Simulation summary

compound, space group, theory, E_f [eV atom⁻¹]
tetragonal YAgNiB₂C, "I4̄m2, tetragonal", DFT-PBEsol, -0.26